Formula, Space group, Case, Method, Remark, ΔE_sub [eV]
orthorhombic PtPdSi2, "Pmn2_1, orthorhombic", "zinc at the silicon position (ZnSi) (site 1 of 2), 1 out of 16", DFT-LDA, -, -0.23
monoclinic Hg2ZnTe3, "C2, monoclinic", "indium at the mercury position (InHg), 1 out of 8", DFT (r2SCAN), doubtful: it includes the strain energy of another functional's geometry, 0.28
triclinic Bi3SbSeTe5, "P1, triclinic", "mercury at the antimony position (HgSb), 1 out of 4", rVV10, -, 0.70
Ge2Si, Pmn21, "Sn substituting for Ge (next to 3 Ge and 1 Si), 1 in 16", DFT-LDA, doubtful, 0.33
rhombohedral ordered Mg0.6Zn0.4O, "R-3m, rhombohedral", "aluminum at the zinc position (AlZn), 1 out of 14", r2SCAN+D3(BJ), doubtful, -1.45
CsCl-type LaHg, -, "hafnium at the lanthanum position (HfLa), 1 out of 16", rSCAN, doubtful: it includes the strain energy of another functional's geometry, 1.88
hcp Sc, P63/mmc, "Ti substituting for Sc, 1 in 36", DFT (PBEsol), -, 0.32
SnGe2Si3N8, C2, "In substituting for Si (site 2 of 2), 1 in 6", PBE+D3(BJ), doubtful: it includes the strain energy of another functional's geometry, 4.52
orthorhombic Ca2Sn, -, "silver at the calcium position (AgCa) (4-fold site), 1 out of 16", SevenNet-l3i5 (machine-learned potential), -, 0.74
monoclinic ordered Ge1.5Si1.5N4, "Pm, monoclinic", "gallium at the germanium position (GaGe) (site 2 of 3), 1 out of 6", DFT-LDA, doubtful: it includes the strain energy of another functional's geometry, 1.42
trigonal GeBiSb3Se7, "P3m1, trigonal", "tin at the antimony position (SnSb) (site 2 of 3), 1 out of 12", r2SCAN+rVV10, -, -0.15
WC-type NbN, -, "vanadium at the niobium position, 1 out of 18", DFT (PBEsol), -, 0.35
trigonal Ge6SiC, "P3m1, trigonal", "manganese at the silicon position (MnSi), 1 out of 4", PET-OMat-S (machine-learned potential), -, 1.73
TaNbN, P31m, "B substituting for N (site 2 of 2), 1 in 9", PET-OMat-S (machine-learned potential), -, 1.83
ordered Ge2PBr0.5Cl0.5, -, "sulfur at the chlorine position (SCl) in a sheet, 1 out of 4", DFT (PBEsol), -, 1.21
GaAl2PAs2, Cm, "Se substituting for P, 1 in 6", DFT-LDA, doubtful: it includes the strain energy of another functional's geometry, 0.59